Computed values

We ran PBE+D3 on the point defect In_{Se}^× in β-indium monoselenide (supercell of 32 atoms, under indium-rich conditions) (remark: doubtful: it includes the strain energy of another functional's geometry) and found that its E_f is 1.52 eV.
When the point defect Va_{Ga}^× in gallium antimonide [P3m1] (supercell of 36 atoms, under antimony-rich conditions) is calculated with r2SCAN (remark: doubtful: it includes the strain energy of another functional's geometry), the E_f is 1.75 eV.
When the point defect H_{i}^× in WTiMo2S8 [P-6m2] (36-atom supercell, referenced to the pure elements) is calculated with MACE-MPA-0 (machine-learned potential) (remark: doubtful: it includes the strain energy of another functional's geometry), the E_f is 0.93 eV.
When the point defect Va_{V}^× (4-fold site) in TaNbV2O10 [Pm] (28-atom supercell, referenced to the pure elements) is calculated with PBE, the E_f is 12.66 eV.
When the point defect Va_{Nb}^× in Cr3Si-type Nb3Os (supercell of 32 atoms, under niobium-rich conditions) is calculated with PBE, the E_f is 3.47 eV.
We ran PBE+D3(BJ) on the point defect Va_{Se}^× in WMoS2Se2 [P-6m2] (24-atom supercell, referenced to the pure elements) and found that its E_f is 2.85 eV.
When the point defect Va_{Co}^× in Nb4Co4Sn3Pb [P-43m] (24-atom supercell, referenced to the pure elements) is calculated with PBEsol, the E_f is 2.90 eV.
When the point defect Va_{S}^× (next to 3 V) in CrVS4 [P-6m2] (24-atom supercell, referenced to the pure elements) is calculated with SevenNet-l3i5 (machine-learned potential) (remark: doubtful: it includes the strain energy of another functional's geometry), the E_f is 1.28 eV.
We ran PBE on the point defect Va_{Ge}^× in PbGeO4 [Pmn2_1] (24-atom supercell, referenced to the pure elements) (remark: doubtful: it includes the strain energy of another functional's geometry) and found that its E_f is 9.82 eV.
When a neutral Si vacancy (next to 3 Mo, 5 Si and 2 W) in WMoSi4 [P21/m] (24-atom cell, from the pure elements) is calculated with rSCAN (remark: doubtful: it includes the strain energy of another functional's geometry), the E_f is 2.97 eV.
We ran PET-MAD-S 1.6 (machine-learned potential) on a neutral Ge-on-Si antisite (next to 1 C) in Si2CGe [R3m] (28-atom cell, from the pure elements) and found that its E_f is 0.50 eV.
When the point defect Va_{Al}^× in LaYAl2O6 [R32] (40-atom supercell, referenced to the pure elements) is calculated with PBEsol (remark: doubtful: it includes the strain energy of another functional's geometry), the E_f is 11.99 eV.
When the point defect Va_{Mo}^× (next to 3 Se and 3 Te) in ordered MoSe0.5Te1.5 [P3m1] (24-atom supercell, referenced to the pure elements) is calculated with rev-vdW-DF2, the E_f is 3.61 eV.
When the point defect F_{i}^× in calcium fluoride [I4/mmm] (biaxially strained by +1.5% in the (001) plane, supercell of 24 atoms, calcium-rich) is calculated with MACE-MPA-0+D3(BJ) (machine-learned potential), the E_f is 5.47 eV.
We ran PBEsol on the point defect Ga_{Al}^× (site 2 of 3) in ordered Ga0.5Al1.5O3 [R3] (40-atom supercell, referenced to the pure elements) and found that its E_f is 3.05 eV.
We ran optB88-vdW on the point defect Va_{Se}^× (site 2 of 4) in NbMoS2Se2 [P3m1] (36-atom supercell, referenced to the pure elements) (remark: doubtful: it includes the strain energy of another functional's geometry) and found that its E_f is 2.80 eV.
We ran WC on the point defect Va_{O}^× (next to 4 Mg and 2 Zn) in ordered Mg0.75Zn0.25O [Cmmm] (32-atom supercell, referenced to the pure elements) (remark: doubtful: it includes the strain energy of another functional's geometry) and found that its E_f is 5.92 eV.
We ran PBE on the point defect Va_{Hf}^× in a sheet of hafnium ditelluride (supercell of 36 atoms, under tellurium-rich conditions) (remark: doubtful: it includes the strain energy of another functional's geometry) and found that its E_f is 1.74 eV.
We ran r2SCAN+rVV10 on the point defect Va_{F}^× (2-fold site) in lead tetrafluoride [I4/mmm] (supercell of 25 atoms, under lead-rich conditions) (remark: doubtful: it includes the strain energy of another functional's geometry) and found that its E_f is 0.68 eV.
When the point defect P_{i}^× in Ga2AlN2P [Cm] (24-atom supercell, referenced to the pure elements) is calculated with LDA (remark: doubtful: it includes the strain energy of another functional's geometry), the E_f is 3.17 eV.
When the point defect Va_{S}^× (site 1 of 3) in ordered MoS1.5Se0.5 [Pm] (36-atom supercell, referenced to the pure elements) is calculated with rVV10, the E_f is 3.09 eV.
We ran LAK on a neutral P-on-B antisite in BP [I-4m2] (under +1.5% of biaxial strain in the (001) plane, 32-atom cell, B-rich) (remark: doubtful: it includes the strain energy of another functional's geometry) and found that its E_f is 5.26 eV.
We ran PBE on the point defect Va_{Hf}^× in Ti2HfCN2 [P3m1] (24-atom supercell, referenced to the pure elements) and found that its E_f is 4.91 eV.
We ran MACE-MPA-0 (machine-learned potential) on the point defect O_{i}^× in SnGeSi2O8 [C2] (24-atom supercell, referenced to the pure elements) and found that its E_f is 1.53 eV.
We ran r2SCAN+D3(BJ) on the point defect Va_{Ba}^× in Ba2TiSnO6 [Fm-3m] (30-atom supercell, referenced to the pure elements) (remark: doubtful) and found that its E_f is 10.30 eV.
When a neutral Zr vacancy in ZrSe3 [P21/m] (32-atom cell, Se-rich) is calculated with PBE+D3(BJ), the E_f is 2.32 eV.
When a neutral Si vacancy in SiSn [F-43m] (32-atom cell, Si-rich) is calculated with MACE-MPA-0 (machine-learned potential), the E_f is 0.92 eV.
When the point defect In_{As}^× (site 4 of 5) in In6PAs5 [Cm] (36-atom supercell, referenced to the pure elements) is calculated with SevenNet-0+D3(BJ) (machine-learned potential), the E_f is 1.33 eV.
We ran PBE+D3 on the point defect Va_{In}^× (site 2 of 5) in In5GaN6 [P3m1] (36-atom supercell, referenced to the pure elements) (remark: doubtful: it includes the strain energy of another functional's geometry) and found that its E_f is 6.14 eV.
We ran LDA on a neutral La interstitial in La2NiSi3 [P-6m2] (24-atom cell, from the pure elements) and found that its E_f is 3.15 eV.
When the point defect O_{i}^× in In2GaAlN4 [I-4] (32-atom supercell, referenced to the pure elements) is calculated with PBEsol (remark: doubtful: it includes the strain energy of another functional's geometry), the E_f is 0.47 eV.
We ran MACE-MPA-0 (machine-learned potential) on the point defect O_{i}^× in lanthanum yttrium oxide [P3m1] (30-atom supercell, referenced to the pure elements) and found that its E_f is -0.02 eV.